ordered Mg0.5Zn0.5S0.5Se0.5 [P3m1, no. 156] was studied in PBE0@PBE, where its calculated VBM–CBM gap equals 3.49 eV.
GaBiO3 [R3c, no. 161] was studied in HSE06@PBE, where its calculated VBM–CBM gap equals 4.28 eV.
A (11-20) film of PdAu (about 8 Å thick, with Ag for the outermost Au) was studied in LDA, where its calculated VBM–CBM gap equals 0.00 eV.
Within WC, a free-standing 2D crystal of Si3H (fluorine replacing the outermost hydrogen) is found to have a calculated VBM–CBM gap of 0.77 eV.
Within PBE, ordered TiGe0.5Si1.5(001) surface [P2/c, no. 13] (d_slab = 6.4 Å) is found to have a calculated VBM–CBM gap of 0.00 eV.
GeSb2S2Te2 [R3m, no. 160] was studied in LDA, where its calculated VBM–CBM gap equals 0.48 eV.
BeZnS2 [P-4m2] was studied in PBE+U, where its calculated VBM–CBM gap equals 3.25 eV.
ordered AlAs0.2Sb0.8 [Cm, no. 8] was studied in PBE0, where its calculated VBM–CBM gap equals 1.82 eV.